Crystal, Symmetry, Case, Theory, Remark, Result
InGaZnO4, P2/m, "vacancy of In next to interstitial H, with its cations ordered, on the In site with 6 O neighbours at a mean 2.19 Å, net spin 2 μB at charge +2 and 1 μB at charge +1", DD-r2SCAN, the same atoms are lower as another defect; from an extrapolated curve; such values missed their lab check, "lattice relaxation energy in charge state +2, starting from the relaxed structure of charge state +1 1.67 eV"
monoclinic HfO2, P21/c, "C on O's site next to Sn on Hf's site, on the O site with 3 Hf neighbours at a mean 2.08 Å, net spin 0 μB at charge +2 and 1 μB at charge +1, in a metastable form at charge +2", HSE, a lower electronic state was found; one charge is never the lowest (negative U); such values missed their lab check, "lattice relaxation energy in charge state +2, starting from the relaxed structure of charge state +1 1.27 eV; Huang–Rhys S of the final charge state +2 after a vertical transition at the geometry of charge state +1 35; ħω_eff, charge state q = +2, along the +2/+1 configuration coordinate 31 meV; lattice relaxation energy in charge state +1, starting from the relaxed structure of charge state +2 1.35 eV; Huang–Rhys S of the final charge state +1 after a vertical transition at the geometry of charge state +2 38; ħω_eff, charge state q = +1, along the +2/+1 configuration coordinate 31 meV"
anatase titanium dioxide, -, "Cu substitutional on Ti, net spin 4 μB at charge +1 and 3 μB at charge 0", DD-r2SCAN, the same atoms are lower as another defect; from an extrapolated curve; such values missed their lab check, "lattice relaxation energy in charge state +1, starting from the relaxed structure of charge state 0 1.12 eV; Huang–Rhys S of the final charge state +1 after a vertical transition at the geometry of charge state 0 27"
α-aluminum oxide, -, "Al self-interstitial, net spin 0 μB at charge +3 and 1 μB at charge +2", HSE, one charge is never the lowest (negative U); from an extrapolated curve; such values missed their lab check, "lattice relaxation energy in charge state +2, starting from the relaxed structure of charge state +3 2.38 eV; Huang–Rhys S of the final charge state +2 after a vertical transition at the geometry of charge state +3 39"
wurtzite AlN, P63mc, "Li on Al's site, net spin 3 μB at charge +1 and 2 μB at charge 0, in a metastable form at charge 0", r²SCAN, the spin is unsure; from an extrapolated curve; such values missed their lab check, "lattice relaxation energy in charge state +1, starting from the relaxed structure of charge state 0 0.44 eV; Huang–Rhys S of the final charge state +1 after a vertical transition at the geometry of charge state 0 7.6"
silicon, -, "F–Sb defect pair (F(i)–Sb(Si)), net spin 0 μB at charge +2 and 1 μB at charge +1", r²SCAN, one charge is never the lowest (negative U); the pair isn't bound at some charges; such values missed their lab check, "lattice relaxation energy in charge state +2, starting from the relaxed structure of charge state +1 0.11 eV; Huang–Rhys S of the final charge state +2 after a vertical transition at the geometry of charge state +1 4.7; ħω_eff, charge state q = +2, along the +2/+1 configuration coordinate 24 meV; ħω_eff, charge state q = +1, along the +2/+1 configuration coordinate 13 meV; spectral width of the emission at T = 0 K (h⁺ capture, initial q = +1) 0.14 eV"
MgO, Fm-3m, "Re on Mg's site, net spin 3 μB at charge +2 and 2 μB at charge +1", HSE, such values missed their lab check, "lattice relaxation energy in charge state +2, starting from the relaxed structure of charge state +1 1.22 eV; Huang–Rhys S of the final charge state +2 after a vertical transition at the geometry of charge state +1 15; ħω_eff, charge state q = +2, along the +2/+1 configuration coordinate 79 meV; lattice relaxation energy in charge state +1, starting from the relaxed structure of charge state +2 1.21 eV; Huang–Rhys S of the final charge state +1 after a vertical transition at the geometry of charge state +2 15; ħω_eff, charge state q = +1, along the +2/+1 configuration coordinate 77 meV"
diamond (carbon), -, "Li on a lattice site, net spin 2 μB at charge +1 and 3 μB at charge 0", HISS, the spin is unsure; such values missed their lab check, "lattice relaxation energy in charge state +1, starting from the relaxed structure of charge state 0 0.18 eV; Huang–Rhys S of the final charge state +1 after a vertical transition at the geometry of charge state 0 1.8; ħω_eff, charge state q = +1, along the +1/0 configuration coordinate 98 meV; lattice relaxation energy in charge state 0, starting from the relaxed structure of charge state +1 0.18 eV; Huang–Rhys S of the final charge state 0 after a vertical transition at the geometry of charge state +1 1.6; ħω_eff, charge state q = 0, along the +1/0 configuration coordinate 108 meV"
HZO, "Pc, no. 7", "C substitutional on O, on the O site with 2 Hf + 2 Zr neighbours at a mean 2.19 Å, net spin 0 μB at charge +2 and 1 μB at charge +1, in a metastable form at charge +1", HISS, it has rearranged away from the named sites; one charge is never the lowest (negative U); such values missed their lab check, "lattice relaxation energy in charge state +2, starting from the relaxed structure of charge state +1 1.18 eV; Huang–Rhys S of the final charge state +2 after a vertical transition at the geometry of charge state +1 38; ħω_eff, charge state q = +2, along the +2/+1 configuration coordinate 26 meV; lattice relaxation energy in charge state +1, starting from the relaxed structure of charge state +2 1.11 eV; Huang–Rhys S of the final charge state +1 after a vertical transition at the geometry of charge state +2 34; ħω_eff, charge state q = +1, along the +2/+1 configuration coordinate 27 meV"
cubic Y2O3, Ia-3, "Sn on Y's site, on the Y site with 6 O neighbours at a mean 2.28 Å, net spin 0 μB at charge -1 and 1 μB at charge -2", DD-r2SCAN, one charge is never the lowest (negative U); from an extrapolated curve; such values missed their lab check, "lattice relaxation energy in charge state -2, starting from the relaxed structure of charge state -1 1.47 eV; Huang–Rhys S of the final charge state -2 after a vertical transition at the geometry of charge state -1 70"
bixbyite indium(III) oxide, "Ia-3, no. 206", "Se substitutional on O, net spin 1 μB at charge +1 and 0 μB at charge 0", HSE, one charge is never the lowest (negative U); such values missed their lab check, "lattice relaxation energy in charge state +1, starting from the relaxed structure of charge state 0 0.89 eV; Huang–Rhys S of the final charge state +1 after a vertical transition at the geometry of charge state 0 39; ħω_eff, charge state q = +1, along the +1/0 configuration coordinate 19 meV; lattice relaxation energy in charge state 0, starting from the relaxed structure of charge state +1 1.27 eV; Huang–Rhys S of the final charge state 0 after a vertical transition at the geometry of charge state +1 51; ħω_eff, charge state q = 0, along the +1/0 configuration coordinate 22 meV"
beta-Si3N4, P63/m, "Ti on Si's site next to a vacancy of N, on the N site with 3 Si neighbours at a mean 1.73 Å, net spin 0 μB at charge +3 and 1 μB at charge +2, in a metastable form at charge +3", HSE, one charge is never the lowest (negative U); such values missed their lab check, "lattice relaxation energy in charge state +3, starting from the relaxed structure of charge state +2 1.37 eV; Huang–Rhys S of the final charge state +3 after a vertical transition at the geometry of charge state +2 42; ħω_eff, charge state q = +3, along the +3/+2 configuration coordinate 28 meV; lattice relaxation energy in charge state +2, starting from the relaxed structure of charge state +3 1.07 eV; Huang–Rhys S of the final charge state +2 after a vertical transition at the geometry of charge state +3 25; ħω_eff, charge state q = +2, along the +3/+2 configuration coordinate 36 meV"
α-quartz germania, -, "Ti substitutional on Ge, net spin 1 μB at charge +1 and 0 μB at charge 0", DD-r2SCAN, the same atoms are lower as another defect; such values missed their lab check, "lattice relaxation energy in charge state +1, starting from the relaxed structure of charge state 0 1.34 eV; Huang–Rhys S of the final charge state +1 after a vertical transition at the geometry of charge state 0 35; ħω_eff, charge state q = +1, along the +1/0 configuration coordinate 34 meV; lattice relaxation energy in charge state 0, starting from the relaxed structure of charge state +1 1.63 eV; Huang–Rhys S of the final charge state 0 after a vertical transition at the geometry of charge state +1 33; ħω_eff, charge state q = 0, along the +1/0 configuration coordinate 44 meV"
3C-silicon carbide, -, "Ru substitutional on Si, net spin 1 μB at charge +1 and 0 μB at charge 0", HISS, such values missed their lab check, "lattice relaxation energy in charge state +1, starting from the relaxed structure of charge state 0 0.25 eV; Huang–Rhys S of the final charge state +1 after a vertical transition at the geometry of charge state 0 2.9; ħω_eff, charge state q = +1, along the +1/0 configuration coordinate 75 meV; lattice relaxation energy in charge state 0, starting from the relaxed structure of charge state +1 0.25 eV; Huang–Rhys S of the final charge state 0 after a vertical transition at the geometry of charge state +1 2.9; ħω_eff, charge state q = 0, along the +1/0 configuration coordinate 77 meV"
c-boron nitride, -, "C substitutional on B, net spin 0 μB at charge +1 and 1 μB at charge 0", HSE, one charge is never the lowest (negative U); from an extrapolated curve; such values missed their lab check, "lattice relaxation energy in charge state 0, starting from the relaxed structure of charge state +1 1.92 eV; Huang–Rhys S of the final charge state 0 after a vertical transition at the geometry of charge state +1 23"
alpha-quartz silica, -, "P–C defect pair (P(Si)–C(O)), net spin 0 μB at charge +3 and 1 μB at charge +2", HSE, one charge is never the lowest (negative U); the pair isn't bound at some charges; an unsure charge correction; such values missed their lab check, "lattice relaxation energy in charge state +3, starting from the relaxed structure of charge state +2 1.83 eV; lattice relaxation energy in charge state +2, starting from the relaxed structure of charge state +3 2.81 eV"
diamond-cubic Ge, Fd-3m, "Al on Ge's site next to N on Ge's site, net spin 1 μB at charge -1 and 0 μB at charge -2", r²SCAN, one charge is never the lowest (negative U); such values missed their lab check, "lattice relaxation energy in charge state -1, starting from the relaxed structure of charge state -2 0.25 eV; Huang–Rhys S of the final charge state -1 after a vertical transition at the geometry of charge state -2 16; ħω_eff, charge state q = -1, along the -1/-2 configuration coordinate 16 meV; lattice relaxation energy in charge state -2, starting from the relaxed structure of charge state -1 0.21 eV; Huang–Rhys S of the final charge state -2 after a vertical transition at the geometry of charge state -1 15; ħω_eff, charge state q = -2, along the -1/-2 configuration coordinate 14 meV"
wurtzite ZnO, P63mc, "In on Zn's site next to a vacancy of O, net spin 0 μB at charge +3 and 1 μB at charge +2, in a metastable form at charge +2", HSE, one charge is never the lowest (negative U); the pair isn't bound at some charges; such values missed their lab check, "lattice relaxation energy in charge state +3, starting from the relaxed structure of charge state +2 1.42 eV"
monoclinic gallium(III) oxide, -, "Sb substitutional on Ga, on the Ga site with 6 O neighbours at a mean 2.00 Å, net spin 0 μB at charge +2 and 1 μB at charge +1", HISS, one charge is never the lowest (negative U); such values missed their lab check, "lattice relaxation energy in charge state +2, starting from the relaxed structure of charge state +1 1.70 eV; Huang–Rhys S of the final charge state +2 after a vertical transition at the geometry of charge state +1 29; ħω_eff, charge state q = +2, along the +2/+1 configuration coordinate 56 meV; ħω_eff, charge state q = +1, along the +2/+1 configuration coordinate 45 meV"